First-principles data

ScNb2Zn6 (P6/mmm) | DFT (PBEsol) | formation energy per atom -0.15 eV/atom